Computed values

Within EAM (force field), a Co₇Ni₂(0001) slab (P-31m) (12.0 Å film) is found to have a surface energy of 3.56 J/m2.
a ScHfP₂(110) slab (I4₁/amd) (9.2 Å film) was studied in r²SCAN, where its surface energy equals 1.69 J/m2.
Within WC, a neutral Al-on-B antisite defect (AlB) in AlB₄N₅ (I-4) (30-atom cell, from the pure elements) (remark: doubtful: it includes the strain energy of another functional's geometry) is found to have a defect formation energy of 1.90 eV.
In at the Al position (InAl) (next to 1 C and 3 N) in Al₆C₃N₂ (R-3m) (1 in 18) was studied in AM05, where its calculated gap between filled and empty levels equals 0.000 eV.
Within GGA-PBEsol, a neutral In-on-Au antisite defect (InAu) (next to 2 Au, 2 In and 4 Sb) in InAu₂Sb (Pm) (32-atom cell, from the pure elements) is found to have a defect formation energy of 0.29 eV.
The (100) surface of Sr2ZnPAs (Cmc21) (4.2 Å film) was studied in GGA-PBEsol, where its surface energy equals 0.85 J/m2.
Within HSE, Sn at the Sb position (SnSb) (next to 1 Al and 3 In) in InAlAsSb (R3m) (1 in 8) is found to have a calculated gap between filled and empty levels of 0.000 eV.
Within r²SCAN, a CrPt₃(0001) slab (P6₃/mmc) (4.5 Å film) is found to have a surface energy of 1.75 J/m2.
Within HSE, a neutral vacancy on the S sublattice (VS) in InGaS₂ (I4/mcm) (32-atom cell) is found to have a density of states within about 0.4 eV of the Fermi level of 0.057 states/eV per atom.
Within GGA-PBEsol, a SrNi₂Si₂(101) slab (I4/mmm) (7.5 Å film) is found to have a density of states within about 0.2 eV of the Fermi level of 0.571 states/eV per atom.
Within r²SCAN, a neutral vacancy on the Pd sublattice (VPd) in Mg₂Zr₃Pd₃ (P6₃/mcm) (32-atom cell, from the pure elements) is found to have a defect formation energy of 2.70 eV.
A (100) surface slab of Mo₂RuNi (about 8 Å thick ({110} on the underlying tetragonal axes), with Ag for the outermost Ni) was studied in HSE, where its calculated band gap equals 0.00 eV.
Within SCAN+rVV10, Tl at the Zn position (TlZn) in ZnGaAlS₄ (I-4) (1 in 5) is found to have a net spin moment of the cell of 0.999 μB and a largest spin moment on one atom of 0.236 μB.
Within r²SCAN, a (110) film of PtAuGa2 (about 9 Å thick (on the ordered crystal's own axes), with Al for the outermost Ga) is found to have a density of states within about 0.2 eV of the Fermi level of 0.282 states/eV per atom.
MnAgZn (P4/nmm) was studied in r²SCAN, where its lattice constant a equals 2.807 Å, its lattice constant c equals 10.44 Å, its density equals 9.214 g/cm³, its mean distance to the nearest neighbour equals 2.543 Å and its shortest distance between two atoms equals 2.283 Å.
Within HSE, a Zr₃PdAu₂Zn₃(10-10) slab (P-62m) (19.3 Å film) (remark: doubtful: it includes the strain energy of another functional's geometry) is found to have a surface energy of 1.92 J/m2.
a Co₄PdNi(11-20) slab (P-6m2) (3.8 Å film) was studied in HSE, where its calculated band gap equals 0.00 eV.
a BaLaFeO₄(100) slab (I4mm) (5.6 Å film) was studied in PBEsol+DMFT, where its largest lasting moment of a d shell in the paramagnet equals 4.682 μB and its largest instantaneous moment of a d shell equals 4.712 μB.
Pd at the Rh position (PdRh) in RhTeBr (P3m1) (1 in 9) was studied in HSE (remark: doubtful: it includes the strain energy of another functional's geometry), where its substitution energy equals 1.18 eV.
RbK4F5 (C2/m) was studied in GGA-PBEsol (remark: doubtful), where its hole mass (harmonic mean over directions) equals 2.698 m_e.
Mo₃Zn (Pm-3n) was studied in HISS, where its density of states within about 0.4 eV of the Fermi level equals 0.467 states/eV per atom.
a K₂VBr₆(111) slab (Fm-3m) (11.7 Å film) was studied in r²SCAN, where its net moment equals 0.11 μB/atom.
RbZnI₃ (C2/m) was studied in r²SCAN, where its energy of formation equals -1.27 eV/atom.
Within vdW-DF-cx, an Ag₄SiSe₄(010) slab (Cm) (8.8 Å film) (remark: doubtful: it includes the strain energy of another functional's geometry) is found to have a surface energy of 0.36 J/m2.
Sn at the Sb position (SnSb) in CsRbCd₂Sb₂ (P-3m1) (1 in 8) was studied in DFT-LDA (remark: doubtful: the moment doesn't fit the electron count, so bands are partly filled on this k-mesh), where its net spin moment of the cell equals 0.575 μB and its largest spin moment on one atom equals 0.362 μB.
an IrCo₂Ni₂Al₅(110) slab (P4mm) (4.1 Å film) was studied in GGA-PBEsol, where its surface energy equals 2.17 J/m2.
A 2D sheet of Ge₄Se₃Te (P2₁/m) (1 layer) was studied in r²SCAN (remark: doubtful: it includes the strain energy of another functional's geometry), where its energy of formation equals -0.09 eV/atom.
Ta₄Nb₂Mo (Cmmm) was studied in HSE12s+SOC, where its calculated band gap equals 0.00 eV.
The (100) surface of Ti4MoIr3 (I4/mmm) (6.6 Å film) was studied in GGA-PBEsol, where its surface energy equals 2.56 J/m2.
Within HSE, the (110) surface of Sc4WRu5 (P4/mmm) (8.9 Å film) is found to have a calculated band gap of 0.00 eV.
Within HSE, LaNiGa (P6₃/mmc) is found to have a calculated band gap of 0.00 eV.
Within r²SCAN, a Nb₅Mo₄Al(110) slab (P4/mmm) (6.9 Å film) is found to have a work function of 4.65 eV.